At the r2SCAN+rVV10 level, gallium- and chlorine-doped TiO2 anatase (1 Ga in place of titanium and 1 Cl in place of oxygen in 16 formula units) (minimum-energy configuration among those examined, symmetry P1, at zero applied stress) (remark: not checked against measurements) shows a shortest lattice parameter of 3.759 Å, an intermediate unit-cell dimension of 3.810 Å, a longest unit-cell edge of 9.687 Å, a V per formula unit of 34.69 Å3 and a maximum displacement from an ideal lattice site of 0.60 Å.